First-principles data

Si$_2$W (I4/mmm, tetragonal), substitutional antimony on the tungsten site, chemical potentials bounded by the elemental phases or spontaneous vacancy formation, competing compounds not considered / PBEsol on r²SCAN geometries (remark: not checked against measurements; may not be converged with the cell's size) / dissolution energy of Sb from bulk Sb (W-rich): 6.80 eV / dissolution energy of Sb from bulk Sb (Si-rich): 5.46 eV
extra Ag atom in H-free amorphous silicon oxycarbide with 9% C, q = -1, midgap Fermi level, mean over the most stable site in each supercell / HSE06 on r²SCAN geometries (remark: not checked against measurements; the glass is a bond-switching model) / solution energy referenced to the isolated Ag atom: 0.57 eV
C$_2$SiTi$_3$ (P6$_3$/mmc, hexagonal), substitutional platinum on the carbon site / PBEsol on r²SCAN geometries (remark: not checked against measurements) / solution energy of Pt relative to bulk Pt and diamond: 4.46 eV
RhSi (Pnma, orthorhombic), osmium interstitial / RPBE on r²SCAN geometries (remark: not checked against measurements; it pushes an atom of Rh off its site) / Os defect formation energy (reference: elemental bulk Os): 3.35 eV
CW$_2$ (P$\bar{3}$1m, trigonal), substitutional sodium on the tungsten site / optB86b-vdW on r²SCAN geometries (remark: not checked against measurements) / solution energy of Na relative to bulk Na and bulk W: 1.85 eV
NTa (P$\bar{6}$m2, hexagonal), P bound to the N vacancy, P coordinated by 6 Ta and 8 N, vacancy formation energy included, P from PH$_3$ releasing H$_2$, removed N referenced to elemental N / r²SCAN+rVV10 on rescaled r²SCAN geometries (remark: not checked against measurements) / heat of solution without zero-point correction: 3.30 eV / dissolution energy with r2SCAN zero-point correction: 3.15 eV
Ni3Si (Pm-3m), Au on Ni's site / PBEsol on r²SCAN geometries (remark: not checked against measurements) / solution energy of Au relative to bulk Au and bulk Ni: 1.37 eV
amorphous-phase CaMgSi$_2$O$_6$, one N2 molecule, min.-energy site, 1 cell, d(center–nearest atom) = 1.94 Å in pristine glass, min. contact d(N···Mg) = 2.33 Å / r²SCAN+rVV10 (remark: not checked against measurements; a learned potential made the glass; bonds of the glass change) / E$_{sol}$ (vs. free gas, < 0 if bound): 0.53 eV / ΔZPE of dissolution: 0.06 eV
Co (P63/mmc), F trapped at a vacancy, ferromagnetic, F next to 9 Co, including the vacancy's formation, F taken from F2 gas / r²SCAN on rescaled RPBE geometries (remark: not checked against measurements; this functional tends to overestimate metals' moments) / heat of solution without zero-point correction: 0.03 eV / solution energy including RPBE zero-point energy: 0.03 eV
Al$_3$Ru$_2$ (I4/mmm, tetragonal), boron interstitial, energetically preferred site, B with 2 Al and 4 Ru neighbors, B$_2$H$_6$ as the B source, H$_2$ released / r²SCAN+rVV10 on rescaled r²SCAN geometries (remark: not checked against measurements) / heat of solution without zero-point correction: 1.05 eV / dissolution energy with r2SCAN zero-point correction: 0.74 eV
Si$_2$Ti (Cmcm, orthorhombic), platinum interstitial / optB86b-vdW on r²SCAN geometries (remark: not checked against measurements) / Pt defect formation energy (reference: elemental bulk Pt): 1.32 eV
MoC (P-6m2), Re on Mo's site, rich limits set by the pure elements or spontaneous vacancies, ignoring other compounds / r2SCAN meta-GGA (remark: not checked against measurements) / dissolution energy of Re from bulk Re (Mo-rich): 0.00 eV / dissolution energy of Re from bulk Re (C-rich): -0.43 eV
RuSi (Pm$\bar{3}$m, cubic), substitutional molybdenum on the silicon site / r2SCAN meta-GGA (remark: not checked against measurements) / solution energy of Mo relative to bulk Mo and bulk Si: 2.55 eV
NV$_2$ (P$\bar{3}$1m, trigonal), substitutional silicon on the nitrogen site, lowest-energy inequivalent site / RPBE on r²SCAN geometries (remark: not checked against measurements) / dissolution energy of Si with bulk Si and N$_2$ as reference states: 4.78 eV
Mo$_3$Si (Pm$\bar{3}$n, cubic), substitutional titanium on the molybdenum site, chemical potentials bounded by the elemental phases or spontaneous vacancy formation, competing compounds not considered / PBEsol on r²SCAN geometries (remark: not checked against measurements) / dissolution energy of Ti from bulk Ti (Mo-rich): -0.91 eV / dissolution energy of Ti from bulk Ti (Si-rich): -1.40 eV
ScAl (Pm-3m), Nb on Al's site / optB86b-vdW on r²SCAN geometries (remark: not checked against measurements) / solution energy of Nb relative to bulk Nb and bulk Al: 0.35 eV
N$_5$Ta$_4$ (I4/m, tetragonal), C bound to the N vacancy, ground-state N site, CN of C = 5 Ta, including the cost of creating the vacancy, C from diamond, removed N to its elemental standard state / RPBE on rescaled r²SCAN geometries (remark: not checked against measurements) / heat of solution without zero-point correction: 0.86 eV
AlNTi$_2$ (P6$_3$/mmc, hexagonal), F bound to the Al vacancy, F coordinated by 3 Ti, vacancy formation energy included, F from HF releasing H$_2$, removed Al referenced to elemental Al / RPBE on rescaled r²SCAN geometries (remark: not checked against measurements) / heat of solution without zero-point correction: 1.69 eV / dissolution energy with r2SCAN zero-point correction: 1.65 eV
Ni_i in amorphous ZrSiO$_4$, q = +1, midgap Fermi level, mean over the most stable site in each supercell / r²SCAN+rVV10 on r²SCAN geometries (remark: not checked against measurements; a learned potential made the glass) / solution energy with respect to elemental bulk Ni: 0.60 eV / solution energy referenced to the isolated Ni atom: -4.25 eV
Fe_i in amorphous Al$_2$O$_3$, q = -1, midgap Fermi level, mean over the most stable site in each supercell / PBEsol on r²SCAN geometries (remark: not checked against measurements; a learned potential made the glass) / solution energy with respect to elemental bulk Fe: 5.09 eV / solution energy referenced to the isolated Fe atom: -0.57 eV
In_i in amorphous CaMgSi$_2$O$_6$, defect charge 0, energetically preferred site of each cell, arithmetic mean over cells / r2SCAN meta-GGA (remark: not checked against measurements; a learned potential made the glass) / solution energy with respect to elemental bulk In: 2.53 eV / solution energy referenced to the isolated In atom: 0.13 eV
amorphous-phase GeO$_2$, one He atom, min.-energy site, 1 cell, d(center–nearest atom) = 3.26 Å in pristine glass, min. contact d(He···O) = 3.26 Å / r²SCAN on r²SCAN+rVV10 geometries (remark: not checked against measurements; a learned potential made the glass) / E$_{sol}$ (vs. free gas, < 0 if bound): -0.01 eV
one Ni interstitial in carbon-doped oxide (SiCOH) with one in four bridges being CH$_2$, q = +2, midgap Fermi level, mean over the most stable site in each supercell / r²SCAN+rVV10 on r²SCAN geometries (remark: not checked against measurements; the glass is a bond-switching model) / solution energy with respect to elemental bulk Ni: 5.11 eV / solution energy referenced to the isolated Ni atom: 0.26 eV
Ti5Si3 (P63/mcm), Ge on Si's site, rich limits set by the pure elements or spontaneous vacancies, ignoring other compounds / optB86b-vdW on r²SCAN geometries (remark: not checked against measurements) / dissolution energy of Ge from bulk Ge (Ti-rich): -1.94 eV / dissolution energy of Ge from bulk Ge (Si-rich): 0.13 eV
MoN (Pnma, orthorhombic), substitutional beryllium on the molybdenum site, chemical potentials bounded by the elemental phases or spontaneous vacancy formation, competing compounds not considered / r2SCAN meta-GGA (remark: not checked against measurements; the perfect host can distort, which makes this less sure) / dissolution energy of Be from bulk Be (Mo-rich): 0.43 eV / dissolution energy of Be from bulk Be (N-rich): -0.60 eV
AlRu (Pm$\bar{3}$m, cubic), substitutional vanadium on the aluminum site / r2SCAN meta-GGA (remark: not checked against measurements) / solution energy of V relative to bulk V and bulk Al: -0.15 eV
Ni$_2$Si (Pnma, orthorhombic), S bound to the Ni vacancy, S at V_Ni, lowest-energy of the inequivalent Ni sites, CN = 8 Ni, one Si shifted from its own sublattice to an Ni site, E$_f$ of V_Ni included, μ_S from H$_2$S releasing H$_2$, μ_Ni from pure Ni / r²SCAN+rVV10 on rescaled r²SCAN geometries (remark: not checked against measurements) / heat of solution without zero-point correction: 3.26 eV / dissolution energy with r2SCAN zero-point correction: 3.18 eV
CNTi$_2$ (I4$_1$/amd, tetragonal), Cl bound to the C vacancy, Cl among 6 Ti, 5 N and 7 C, with one N atom shifted from its lattice site to one of C, including vacancy formation, Cl$_2$ gas as the Cl source, removed C referred to pure C / RPBE on rescaled r²SCAN geometries (remark: not checked against measurements) / heat of solution without zero-point correction: 1.96 eV / dissolution energy with r2SCAN zero-point correction: 2.01 eV
an extra In atom in hydrogenated amorphous silicon carbonitride (SiCN:H) with 21% H, charge +3, Fermi level at mid-gap, mean over cells' lowest sites / HSE06 on r²SCAN geometries (remark: not checked against measurements; the glass is a bond-switching model; the guest binds to a flaw of the glass in some cells; the glass settled further in some cells) / solution energy referenced to the isolated In atom: 1.43 eV
Mo_i in amorphous Sc$_2$O$_3$, q = +1, midgap Fermi level, mean over the most stable site in each supercell / r²SCAN+rVV10 on r²SCAN geometries (remark: not checked against measurements; a learned potential made the glass; charge or spin leaves the guest in some cells) / solution energy with respect to elemental bulk Mo: 2.37 eV / solution energy referenced to the isolated Mo atom: -3.62 eV
Si$_{30}$B$_8$O$_{72}$ model of borosilicate glass with four B for every 15 Si, one CO2 molecule, min.-energy site, 1 cell, d(center–nearest atom) = 2.67 Å in pristine glass, min. contact d(O···B) = 2.75 Å / rev-vdW-DF2 on r²SCAN+rVV10 geometries (remark: not checked against measurements; the glass is a bond-switching model; a lower site may be missing) / E$_{sol}$ (vs. free gas, < 0 if bound): -0.34 eV
Si$_2$Zr (Cmcm, orthorhombic), substitutional bismuth on the silicon site, lowest-energy inequivalent site / PBEsol on r²SCAN geometries (remark: not checked against measurements) / solution energy of Bi relative to bulk Bi and bulk Si: 1.90 eV